## Mo (110), bare, reaction [C2H5O]* + Mo(PhEt)2 → [C2H5O]Mo(PhEt)* + PhEt (Mo(PhEt)2 = bis(ethylbenzene)molybdenum) at a full inhibitor layer of ethanol (bound by EtOH → C2H5O* + ½ H2; 5.9 per nm²), less one molecule per cell,, slab cell with a surface area of 1.54 nm²
optB88-vdW//r²SCAN+rVV10 results
remark: not checked against measurements; a structure isn't fully relaxed; the reference layer relaxed to a lower form; the separated products may be too high
reaction energy (from the separated reactants to the separated products): 0.03 eV